According to r²SCAN on HSE06 geometries, Ti on Hf's site next to Y on Hf's site in HfSiO4 [I41/amd] (charge 0, spin 1/2, about C1 symmetry, nucleus: O with 1 Si at 1.62 Å and 2 Hf at 2.20 to 2.26 Å, 4.53 Å from the atom with the most spin) has a ¹⁷O NQCC of 3.45 MHz and an atomic spin population (Voronoi partitioning) of 0.030 electrons.

At the r²SCAN on HSE06 geometries level, a substitutional Be impurity at the Al site in α-aluminum(III) oxide [R-3c, #167] (charge +1, spin 1, about C1 symmetry, nucleus: O with 3 Al at 1.89 to 1.98 Å, with the most spin, mean of 2 alike) shows a ¹⁷O NQCC of -10.7 MHz and an atomic spin population (Voronoi partitioning) of 0.686 electrons.

At the r²SCAN on HSE06 geometries level, a substitutional Tc impurity at the Hf site in monoclinic hafnium(IV) oxide (charge 0, spin 3/2, about C1 symmetry, nucleus: O with 1 Tc at 2.02 Å and 2 Hf at 2.10 to 2.16 Å, 2.02 Å from the atom with the most spin) shows a ¹⁷O NQCC of -3.63 MHz and an atomic spin population (Voronoi partitioning) of 0.096 electrons.

According to r²SCAN on HSE06 geometries, the Ta-Ca pair (Ta_{Zr}–Ca_{Zr}) in monoclinic zirconium(IV) oxide (charge -2, spin 1/2, about C1 symmetry, nucleus: O with 3 Zr at 2.10 to 2.31 Å and 1 Ta at 2.24 Å, 2.24 Å from the atom with the most spin) has a ¹⁷O NQCC of -1.17 MHz and an atomic spin population (Voronoi partitioning) of 0.038 electrons.

At the r²SCAN on HSE06 geometries level, the H-Y pair (H_{i}–Y_{Zr}) in hafnium zirconate [Pc, #7] (polar orthorhombic phase, Hf and Zr in alternate (001) planes, charge -1, spin 1/2, about C1 symmetry, nucleus: O with 2 Hf at 2.13 to 2.28 Å and 2 Zr at 2.14 to 2.21 Å, 2.21 Å from the atom with the most spin) (remark: this charge is never the stable one; the sign means little, as η is near 1) shows a ¹⁷O NQCC of 1.20 MHz.

At the r²SCAN on HSE06 geometries level, a substitutional S impurity at the O site in alpha-quartz germanium(IV) oxide (charge +1, spin 1/2, about C1 symmetry, nucleus: O with 2 Ge at 1.73 to 1.75 Å, 3.02 Å from the atom with the most spin) (remark: a lower, rearranged state exists) shows a ¹⁷O NQCC of -6.98 MHz and an atomic spin population (Voronoi partitioning) of 0.039 electrons.

At the r²SCAN on HSE06 geometries level, a substitutional Zn impurity at the La site in A-lanthanum sesquioxide (charge +2, spin 3/2, about C3v symmetry, nucleus: O with 5 La at 2.69 to 2.77 Å and 3 O at 2.95 to 3.08 Å, with the most spin, mean of 3 alike) (remark: a lower, rearranged state exists; the ground state is unsure) shows a ¹⁷O NQCC of -14.1 MHz and an atomic spin population (Voronoi partitioning) of 0.788 electrons.

At the r²SCAN on HSE06 geometries level, the Mg-Ge pair (Mg_{In}–Ge_{In}) in bixbyite diindium trioxide [Ia-3, #206] (charge +1, spin 1/2, on the In site with 6 O at a mean 2.18 Å and the In site with 6 O at a mean 2.19 Å, about C1 symmetry, nucleus: O with 1 Mg at 2.12 Å and 2 In at 2.29 to 2.32 Å, with the most spin) (remark: a lower, rearranged state exists) shows a ¹⁷O NQCC of -11.2 MHz and an atomic spin population (Voronoi partitioning) of 0.673 electrons.

According to r²SCAN on HSE06 geometries, F on O's site next to a vacancy of Zr in ZrSiO4 [I41/amd] (charge 0, spin 1/2, about C1 symmetry, nucleus: O with 1 Si at 1.69 Å and 1 Zr at 2.41 Å, with the most spin) (remark: this charge is never the stable one) has a ¹⁷O NQCC of -13.7 MHz and an atomic spin population (Voronoi partitioning) of 0.827 electrons.

At the r²SCAN on HSE06 geometries level, Cr on Sn's site in rutile SnO2 [P42/mnm] (charge 0, spin 1, about D2h symmetry, nucleus: O with 3 Sn at 2.05 to 2.07 Å, 3.8 Å from the atom with the most spin, mean of 4 alike) shows a ¹⁷O NQCC of 6.28 MHz and an atomic spin population (Voronoi partitioning) of 0.004 electrons.

At the r²SCAN on HSE06 geometries level, a substitutional Ni impurity at the Ti site in anatase titanium(IV) oxide (charge +2, spin 1, about C2 symmetry, nucleus: O with 1 Ni at 1.84 Å and 2 Ti at 2.16 to 2.37 Å, with the most spin, mean of 2 alike) (remark: a lower, rearranged state exists) shows a ¹⁷O NQCC of -11.3 MHz and an atomic spin population (Voronoi partitioning) of 0.855 electrons.